With r2SCAN, we obtain for AlIn₂MnTi₄ (P4/mmm) an atomic volume of 17.6 Å^3/atom.
With r2SCAN, we obtain for HfCrAs (P-62m) a bulk elastic modulus of 126 GPa.
With r2SCAN, we obtain for Ti₃C (P3m1) a theoretical energy band gap of 0.00 eV.
Calculations on AgTa₃Si (P4bm) with r2SCAN yield a theoretical density of 13.37 g/cm^3, a ΔE vs. competing phases of 114 meV atom⁻¹, a cohesive energy (E_coh) of 6.55 eV/atom and a density of states at the Fermi level of 0.52 per eV per atom.
With HSE06, we obtain for CoGeS₃ (I4₁/amd) a theoretical energy band gap of 0.00 eV.
Calculations on Pd₉Te₈ (Fm-3m) with r2SCAN yield an atomic volume of 24.4 Å^3/atom.
With the learned potential PET-MAD, at its own relaxed structure and not DFT's, we obtain for InCu₃O₆ (R-3) a volume after relaxation with a machine learning potential of 12.29 Å^3/atom, a MLIP formation energy (MLIP-relaxed structures) of -0.731 eV/atom and a formation energy with respect to competing phases, with relaxations and energies from the same ML interatomic potential of 214 meV atom⁻¹.
Calculations on perovskite FeYO₃ with r2SCAN yield a G-modulus of 88 GPa and an elastic modulus (E) of 229 GPa.
Calculations on MgFeGa (I4/mmm) with r2SCAN yield an atomic volume of 17.0 Å^3/atom.
Calculations on In₂HgTe₂ (P-3m1) with r2SCAN+rVV10 yield a ΔEf of -0.25 eV/atom.
With r2SCAN+rVV10, we obtain for Sn₂InCuSiN₄ (P2₁/c) a theoretical energy band gap of 0.31 eV.
With r2SCAN, we obtain for Nb₃SbH (P4₂/mmc) a ΔEf of -0.32 eV/atom.
With r2SCAN, we obtain for Ir₂Sc₆B (Fm-3m) a theoretical density of 6.53 g/cm^3, a ΔE vs. competing phases of 460 meV atom⁻¹, a cohesive energy (E_coh) of 5.27 eV/atom and a density of states at the Fermi level of 1.03 per eV per atom.
Calculations on Zn₁₁Sc (Pm-3m) with r2SCAN yield a net magnetization of 0.00 μB/atom.
With r2SCAN+rVV10, we obtain for ScGe₃As₅ (C2/m) an atomic volume of 23.2 Å^3/atom.
With r2SCAN, we obtain for Fe6Zn (R-3m) a maximum on-site magnetic moment of 2.83 Bohr magnetons, a volume magnetization μ0M of 2.21 T, an absolute value of the spin polarization at EF of 55 % and a lowest energy among non-FM spin configurations, referenced to FM of 52 meV per magnetic atom.